{"formula": "W₂Mo₂P₅As₃", "sg": "Cm", "case": "neutral Mo on the W site (MoW) (next to 3 As and 4 P), cell size N_atoms = 36", "xc": "HSE06", "density of states within about 0.4 eV of the Fermi level [states/eV per atom]": 0.138}
{"formula": "Zr-Mn-Rh compound ZrMnRh₂", "sg": "Fm3̄m", "case": "neutral Zr-site vacancy (VZr), cell size N_atoms = 32", "xc": "r²SCAN+rVV10", "density of states within about 0.4 eV of the Fermi level [states/eV per atom]": 0.326, "spin polarisation near the Fermi level [%]": 19.21, "net spin moment of the cell [μB]": 38.58, "largest spin moment on one atom [μB]": 4.164}
{"formula": "ScHf₃N₄ (scandium hafnium nitride)", "sg": "Pm3̄m", "xc": "LAK", "density of states within about 0.4 eV of the Fermi level [states/eV per atom]": 0.273}
{"formula": "MnRhCoGe (manganese rhodium cobalt germanide)", "sg": "F4̄3m", "case": "Ga replacing Co (GaCo), doped with 25% gallium", "xc": "MS1", "density of states within about 0.4 eV of the Fermi level [states/eV per atom]": 0.319, "spin polarisation near the Fermi level [%]": 40.66, "net spin moment of the cell [μB]": 19.95, "largest spin moment on one atom [μB]": 3.600}
{"formula": "Sr2IrCu3Ga4", "sg": "P-4m2", "xc": "r²SCAN+SOC", "density of states within about 0.4 eV of the Fermi level [states/eV per atom]": 0.467}
{"formula": "La3TiSb5", "sg": "P63/mcm", "case": "Ga substituting for Sb (8-fold site), 1 in 20", "xc": "HSE06", "density of states within about 0.4 eV of the Fermi level [states/eV per atom]": 0.298}
{"formula": "HfZrAg", "sg": "P4/nmm", "case": "Pb substituting for Ag, 1 in 8", "xc": "vdW-DF-cx", "density of states within about 0.4 eV of the Fermi level [states/eV per atom]": 0.892}
{"formula": "Co-Pt-Ni-Al compound CoPtNi₂Al₄", "sg": "I4/mmm", "xc": "r²SCAN", "density of states within about 0.4 eV of the Fermi level [states/eV per atom]": 0.346, "spin polarisation near the Fermi level [%]": -6.42, "largest spin moment on one atom [μB]": 1.293}